First-principles data

## NaC4N3 (space group P-1, no. 2)
DFT (r2SCAN) results
average self-force constant of Na: 45 N/m
average self-force constant of C: 834 N/m
average self-force constant of N: 629 N/m

## Sr4Sn4O11 (space group P1, no. 1)
r2SCAN + SOC results
undoped Seebeck coefficient at 900 K: -10 uV/K

## AuOF (space group R-3, no. 148), positive charge carriers (holes)
r2SCAN + SOC results
remark: The holes are so heavy that they may hop rather than move in bands, which the calculation assumes
peak relaxation-time-normalized power factor at 300 K: 5.5 ×10¹⁰ W/(m K² s)
peak relaxation-time-normalized power factor at 600 K: 5.4 ×10¹⁰ W/(m K² s)
peak relaxation-time-normalized power factor at 900 K: 4.9 ×10¹⁰ W/(m K² s)

## NbNiTe5 (space group Cmcm, no. 63), conduction electrons
r2SCAN + SOC results
remark: The undoped crystal's own electrons and holes change the coefficient by 10 μV/K or more up to 10²⁰ per cm³ at 300 K, up to 10²¹ at 600 K and up to 10²¹ at 900 K, and the second set's often at heavier doping and lower temperature too. Those values hang on the overlap, and on giving electrons and holes the same relaxation time. r2SCAN can close a real gap. HSE06 gives these bands no gap
peak relaxation-time-normalized power factor at 300 K: 0.00022 ×10¹⁰ W/(m K² s)
peak relaxation-time-normalized power factor at 600 K: 0.070 ×10¹⁰ W/(m K² s)
peak relaxation-time-normalized power factor at 900 K: 0.36 ×10¹⁰ W/(m K² s)

## La4PdO7 (space group C2/m, no. 12), positive charge carriers (holes)
HSE06 + SOC results
peak relaxation-time-normalized power factor at 300 K: 14 ×10¹⁰ W/(m K² s)
peak relaxation-time-normalized power factor at 600 K: 19 ×10¹⁰ W/(m K² s)
peak relaxation-time-normalized power factor at 900 K: 22 ×10¹⁰ W/(m K² s)

## HfSeS (space group P2_1/m, no. 11), 600 K
r2SCAN+rVV10 results
percentage ratio of third-order to harmonic forces under classical thermal sampling: 24
100 × τ_4ph⁻¹/τ_total⁻¹ for heat-carrying modes: 13
percentage contribution of tunneling to thermal conductivity: 3

## ordered Ta0.5Nb0.5Mn (space group P4/mmm, no. 123)
DFT (r2SCAN) results
median phonon energy weighted by contribution to the resistivity at 77 K: 18 meV

## Mg2Ti3O8 (space group P6_3mc, no. 186)
DFT (r2SCAN) results
V/N: 10.9 A^3/atom

## Ca2ZnMoO6 (space group P2_1/c, no. 14)
DFT (r2SCAN) results
highest infrared-active longitudinal optical mode frequency: 753 1/cm

## GaO (space group Immm, no. 71)
DFT (r2SCAN) results
highest phonon frequency ω_max: 661 1/cm
highest LO phonon frequency at Γ: 616 1/cm
average phonon frequency ⟨ω⟩: 326 1/cm
Debye characteristic temperature from the first moment of the phonon spectrum: 625 K
width of the largest phonon bandgap: 0 1/cm
zero-point energy correction: 60.5 meV per atom

## Y2Ru2O7 (space group Fd-3m, no. 227)
PBEsol+U results
ε_inf: 7.21
vibrational part of the static dielectric constant: 12.5
refractive index: 2.68
optical anisotropy Δn: 0.000
sub-bandgap reflectance: 0.209
electronic polarizability: 20.8 Å³ per formula unit

## SrAs2O6 (space group P63/mcm)
DFT (r2SCAN) results
Frohlich constant for electrons: 2.04
electron polaron stabilization energy: 138 meV
electron polaron effective mass: 0.72 m₀
mean polar LO phonon energy: 66 meV